one Re atom on free-standing monolayer 1H-MoS2 with O in place of one S of the upper face by r2SCAN+rVV10 (remark: this method missed its lab check) -> energy relative to bulk Re (at its deepest site) 4.49 eV, energy relative to bulk Re (at the transition state for passing through) 7.69 eV, energy relative to an adatom on the pristine sheet (at its deepest site) -1.78 eV, energy relative to an adatom on the pristine sheet (at the transition state for passing through) 1.43 eV
one Re atom on free-standing graphene with a six-atom hole (one ring) whose 6 rim atoms are replaced by N by r2SCAN+rVV10 (remark: this method missed its lab check) -> energy relative to bulk Re (at its deepest site) 3.49 eV, energy relative to an adatom on the pristine sheet (at its deepest site) -4.30 eV